DFT results

Compound; Symmetry; Method; Bulk modulus [GPa]; expt.
Al4Sb3As; P-43m; PET-OMat-S+D3(BJ) (machine-learned potential); 58; -
PbCdSeTe; R3m, #160; PET-OMAD-S (machine-learned potential); 50; -
K2ZnCdO3; P2_1, #4; MACE-MPA-0 (machine-learned potential); 54; -
Ba2ZrTiO6; Fm-3m, #225; PET-OMAD-S (machine-learned potential); 160; -
BaSrHfSnO6; P2/m, #10; SevenNet-0 (machine-learned potential); 149; -
CdHgSeTe; R3m, #160; PET-OMat-S (machine-learned potential); 37; -
ScIn2N3; Immm; PET-OMat-S (machine-learned potential); 168; -
HfPtSi2; Pmc2_1, #26; PET-MAD-S 1.6 (machine-learned potential); 147; -
HfZrN2; P4/mmm, #123; MACE-MPA-0 (machine-learned potential); 267; -
In2AlGaO6; R3, #146; MACE-MPA-0 (machine-learned potential); 180; -
TaMoC2; P-6m2, #187; GGA-PBE; 318; -
zincblende indium nitride; -; PET-OMat-S+D3(BJ) (machine-learned potential); 126; InN (wurtzite, P63mc): bulk modulus = 125 GPa (X-ray diffraction)
Cd3ZnTe2S2; Cmm2; GGA-PBEsol; 53; -
In4Al3GaAs4Sb4; R3m, #160; PET-MAD-S 1.6 (machine-learned potential); 52; -
NaLiH2; P4/mmm, #123; GGA-PBEsol; 30; -
Sn2Se3S; R-3m; SevenNet-l3i5 (machine-learned potential); 29; -
TiNbO4; Pc, #7; PET-OMat-S (machine-learned potential); 197; -
CoPtCu; P3m1, #156; MACE-MPA-0 (machine-learned potential); 184; -
Sn3Ge3Si4; R3m, #160; PET-OMAD-S (machine-learned potential); 61; -
Be2BrCl3; Cm, #8; PET-OMAD-S+D3(BJ) (machine-learned potential); 13; -
K2NiO2; I4/mmm, #139; SevenNet-0+D3(BJ) (machine-learned potential); 29; -
CsLiBr2; P4/nmm, #129; PET-OMat-S (machine-learned potential); 14; -
PtPdNi2Si2; P3m1, #156; MACE-MPA-0 (machine-learned potential); 139; -
AgTaS3; Pnma; GGA-PBEsol; 37; -